Simulation summary

Calculations on Ta4NbRu5 [P4/mmm] with r2SCAN yield a magnetic moment of 0.0 Bohr magnetons per atom.